Simulation summary

| formula | symmetry | method | remark | formation energy referenced to the C2/m phases of Sn₂MnTe₄ and Ge₂MnTe₄ [meV atom⁻¹] |
|---|---|---|---|---|
| monoclinic SnGeMnTe₄ | Cm | rev-vdW-DF2+SOC | doubtful: it includes the strain energy of another functional's geometry | 4.941 |